DFT results

A neutral Ge vacancy (site 4 of 4) in SnGe4Se4Te in Cm (30-atom cell) was studied in PBEsol, where its mean outward relaxation of the nearest neighbours around the defect equals 0.082 Å and its largest host-atom relaxation distance equals 0.160 Å.
Li substituting for Pd (next to 8 Pd and 4 Pt) in Pt2Pd3 in I4/mmm (1 in 15) was studied in r2SCAN, where its ΔE_sub equals -1.25 eV.
Within MACE-MPA-0 (machine-learned potential), Nb2Au in I4/mcm, #140 is found to have a V/N of 18.4 A^3/atom.
Within MACE-MPA-0 (machine-learned potential), InGaLu2O6 in C2/m is found to have a polycrystalline transverse sound velocity of 2.764 km s⁻¹ and a Debye temperature Θ_D from the average sound velocity of 408.5 K.
the ordered AlP0.5As0.5 (11-20) surface in P-6m2, #187 (7.3 Å film) was studied in PBEsol+D3(BJ), where its work function Φ equals 5.54 eV.
Within HSEsol, the FeCoSb4 (110) surface in P2/m, #10 (11.2 Å film) is found to have a net magnetization of 0.33 μ_B/atom.
The point defect Pb_In (site 2 of 2) in In2Al4N5As in P3m1, #156 (1 in 8) was studied in HSE12 (remark: doubtful), where its cell spin magnetic moment equals 0.500 μB and its highest spin moment of any atom equals 0.165 μB.
Within PBEsol, the (010) surface of Ta4NbGe3 in I4/mcm (10.1 Å film) is found to have a surface energy σ of 2.71 J/m2.
The point defect Ni_Ti in CaTi2O4 in Cmcm, #63 (1 in 12) was studied in r²SCAN+rVV10, where its density of states within about 0.4 eV of the Fermi energy equals 0.340 states/eV per atom, its degree of spin polarisation around E_F equals 3.87 %, its cell spin magnetic moment equals 1.941 μB and its highest spin moment of any atom equals 1.647 μB.
The (10-10) surface of Cs3F2Cl in P-3m1 (15.2 Å film) was studied in PBEsol, where its valence band maximum below the vacuum level equals 5.40 eV.
Within PBEsol+D3, Se substituting for N in chalcopyrite ZnSnN2 in I-42d (1 in 16) (remark: doubtful: it includes the strain energy of another functional's geometry) is found to have a ΔE_sub of 1.45 eV.
the Ta5W4Al (110) surface in P4/mmm, #123 (4.6 Å film) was studied in PBEsol, where its surface energy σ equals 2.86 J/m2.
A freestanding sheet of BiSBr (bismuth sulfobromide) in P21/m, #11 (3 layers) was studied in HISS, where its valence band maximum below the vacuum level equals 7.29 eV.
Within HSEsol, a neutral Ta vacancy in TaNbIn in I4mm (27-atom cell) is found to have a density of states within about 0.4 eV of the Fermi energy of 0.567 states/eV per atom.
the ordered Sn0.5Ge1.5C (11-20) surface in P3m1, #156 (3.6 Å film) was studied in PBEsol, where its electron affinity (EA) equals 4.48 eV.
Within r²SCAN+rVV10, a neutral Si-on-Co antisite (next to 4 Co, 4 Ir and 5 Si) in IrCo3Si2 in Pmc21 (24-atom cell, from the pure elements) (remark: doubtful: it includes the strain energy of another functional's geometry) is found to have a formation energy of 0.38 eV.
Within HSE06, the point defect Re_Zr in 1T-zirconium ditelluride (1 in 9) is found to have a density of states within about 0.4 eV of the Fermi energy of 0.182 states/eV per atom, a degree of spin polarisation around E_F of -21.35 % and a highest spin moment of any atom of 2.315 μB.
TaTi4WRu6 in Imm2, #44 was studied in PET-OMat-S (machine-learned potential), where its bulk modulus equals 224 GPa.
the Mn2AuN (11-20) surface in R-3m, #166 (7.2 Å film) was studied in HISS, where its highest spin moment of any atom equals 3.722 μB.
Within PBEsol, the point defect Si_Al in Sc5In2Al in Fmmm, #69 (1 in 4) (remark: doubtful: it relaxed to a cell whose proportions differ from the given one's by over 8%) is found to have a density of states within about 0.4 eV of the Fermi energy of 1.192 states/eV per atom.
Within PBEsol, the point defect As_Se (next to 1 Mn and 2 Pt) in a sheet of MnPt2Se6 (1 in 18) (remark: doubtful: the moment doesn't fit the electron count, so bands are partly filled on this k-mesh) is found to have a cell spin magnetic moment of 8.5 μB and a highest spin moment of any atom of 2.953 μB.
Within HSEsol, a (11-20)-oriented slab of ordered Cs0.8K0.2H (about 9 Å thick (on the ordered crystal's own axes), with Li for the outermost Cs) is found to have an electron affinity (EA) of 0.75 eV.
The neutral point defect Va_K in ordered Cs0.5K0.5O in C2/c, #15 (32-atom cell) was studied in HSE06 (remark: doubtful: the cell's symmetry or starting geometry may have kept it from a lower structure), where its theoretical largest E_g near the Fermi energy equals 2.368 eV, its theoretical E_LUMO − E_HOMO equals 0.564 eV and its highest spin moment of any atom equals 0.210 μB.
Within AM05, the HfNb2Sb (001) surface in Cmcm, #63 (7.1 Å film) is found to have a work function Φ of 3.54 eV.
Within PBEsol, the CmO2 (110) surface in Fm-3m, #225 (9.5 Å film) is found to have a surface energy σ of 1.16 J/m2.
Within r²SCAN+D4, Sb substituting for S in InHS in P-1 (1 in 8) is found to have a ΔE_sub of 2.60 eV.
Within r2SCAN, the point defect Rh_Ta in cubic tantalum carbide (1 in 16) is found to have a density of states within about 0.4 eV of the Fermi energy of 0.340 states/eV per atom.
Within SCAN, NaSrGaF6 in P312, #149 is found to have a theoretical largest E_g near the Fermi energy of 6.925 eV and a theoretical E_LUMO − E_HOMO of 6.925 eV.
Within HSE06, the point defect Ta_Hf in HfTe3 (hafnium tritelluride) in P21/m, #11 (1 in 8) is found to have a density of states within about 0.4 eV of the Fermi energy of 0.211 states/eV per atom.
Sr6Pt2Pd in P-31m, #162 was studied in r2SCAN, where its V/N equals 37.8 A^3/atom.
Within sX-LDA, a (110)-oriented slab of Ga2NP (about 9 Å thick (on the ordered crystal's own axes), with As for the outermost P) is found to have an electron affinity (EA) of 3.97 eV.
PbBiPO5 in P-1 was studied in HSE06, where its V/N equals 15.7 A^3/atom.